DFT results

Task: estimate the HSE06 ΔSCF on r2SCAN+rVV10 geometries result for a C atom (in C2H6N; bonded to 3 H and N; C-N 1.46 Å) of reacted SiMe2(NMe2)2 (split into C4H12NSi (on Hf and O) and C2H6N (on Hf)) on bare monoclinic HfO2(-111) (coverage 0.76 per nm²) (remark: its lab check passed, but had no case like this; other products may be lower).
Answer: core-level C 1s binding energy (from the vacuum level of the adsorbate-free surface, calibrated to one measured line) 290.22 eV

Q: What does RPBE ΔSCF on r2SCAN+rVV10 geometries give for a C atom (bonded to 3 H and C; C-C 1.52 Å; one of 2 alike) of intact adsorbed AlEt3 on bare Ru(0001) (coverage 0.99 per nm²) (remark: its lab check passed, but had no case like this; partly dissociated, with a bond stretched by over 18%)?
A: The core-level C 1s binding energy (from the Fermi level, calibrated to one measured line) is 284.34 eV.

Q: What does HSE06 ΔSCF on r2SCAN+rVV10 geometries give for a C atom (in C4H11NSi; bonded to 3 H and N) of the adsorbed product of the step O-SiMe2(NMe2)* + H → O-SiMe2(NMeCH2)* + H2 (earlier: SiMe2(NMe2)2 binds at O-H and loses NMe2 as HNMe2) on α-cristobalite SiO₂(101) with 4.9 Q³ silanols/nm² (coverage 0.61 per nm²) (remark: its lab check passed, but had no case like this; the product may have lower forms)?
A: The core-level C 1s binding energy (from the vacuum level of the adsorbate-free surface, calibrated to one measured line) is 291.28 eV.

Q: What does RPBE ΔSCF on r2SCAN+rVV10 geometries give for a C atom (bonded to O and 2 C) of intact adsorbed hexafluoroacetylacetone (enol) on pristine TiN (100) facet (coverage 0.86 per nm²) (remark: its lab check passed, but had no case like this; at best metastable, as a reacted form is lower)?
A: The core-level C 1s binding energy (from the Fermi level, calibrated to one measured line) is 286.16 eV.

Q: What does PBEsol ΔSCF on r2SCAN+rVV10 geometries give for a C atom (in CO; bonded to O, and to 3 Pt of the surface) of the adsorbed product of the step Mo(CO)6 → Mo(CO)5* + CO* on bare (111)-oriented platinum surface (coverage 0.94 per nm²) (remark: its lab check passed, but had no case like this; the program warned about the relaxation's electronic state; the product may have lower forms)?
A: The core-level C 1s binding energy (from the Fermi level, calibrated to one measured line) is 285.85 eV.

Q: What does r2SCAN ΔSCF on r2SCAN+rVV10 geometries give for a C atom (bonded to 3 H and Si; one of 2 alike) of intact adsorbed SiMe2(NMe2)2 on pristine RuAl (110) facet (coverage 1.00 per nm²) (remark: its lab check passed, but had no case like this; the hole is probably overscreened in this small cell)?
A: The core-level C 1s binding energy (from the Fermi level, calibrated to one measured line) is 284.54 eV.

Task: estimate the HSE06 ΔSCF on r2SCAN+rVV10 geometries result for a C atom (bonded to 2 H, C and In, and to Zn of the surface) of intact adsorbed InEt3 on bare amorphous InGaZnO₄ substrate (coverage 0.86 per nm²) (remark: its lab check passed, but had no case like this; one small patch, and a learned potential made the glass; at best metastable, as a reacted form is lower).
Answer: core-level C 1s binding energy (from the vacuum level of the adsorbate-free surface, calibrated to one measured line) 289.70 eV

Task: estimate the RPBE ΔSCF on r2SCAN+rVV10 geometries result for a C atom (bonded to 2 C and N) of intact adsorbed aniline on Mo(110) with half a monolayer of O adsorbed at three-fold hollows in a (2×1) pattern (coverage 0.89 per nm²) (remark: its lab check passed, but had no case like this).
Answer: core-level C 1s binding energy (from the Fermi level, calibrated to one measured line) 285.53 eV